DFT results

Ga-doped (11-21)[1-100] symmetric tilt GB in hcp Ru, substituting for Ru in the grain-boundary plane, one solute per 0.84 nm² of GB area / r2SCAN meta-GGA (remark: this method missed its lab check) / segregation energy relative to a substitutional site in bulk Ru (negative = favorable segregation) -0.57 eV